- amorphous In-Ga-Zn oxide (In:Ga:Zn = 1:2:1), O atom (bonded to 2 In and 2 Ga; 2.99 Å from the defect) at an O vacancy holding two H (charge 0; as two H on metals; the missing O was bonded to 1 In, 1 Ga and 1 Zn; nearest metals Zn at 1.8 Å, Ga at 2.1 Å, In at 2.6 Å, Ga at 3.1 Å and Ga at 3.2 Å): DFT (r2SCAN) (remark: such values missed their lab check; a learned potential made the glass) C_Q (e²qQ/h) of ¹⁷O 2.63 MHz, electric field gradient asymmetry parameter 0.56
- β-Ga2O3 [C2/m], Be on Ga's site next to a vacancy of O, charge 0, spin 1/2, on the Ga site with 4 O at a mean 1.84 Å and the O site with 3 Ga at a mean 1.91 Å, about Cs symmetry, nucleus: O with 3 Ga at 1.83 to 1.93 Å, 1.93 Å from the atom with the most spin, mean of 2 alike: r2SCAN on HSE06 geometries (remark: this charge is never the stable one; in a test radical the isotropic part was over 25% off the all-electron value) isotropic ¹⁷O hyperfine constant A_iso -56.7 MHz, uniaxial hyperfine constant b of the oxygen-17 nucleus (A∥ = a + 2b) -3.37 MHz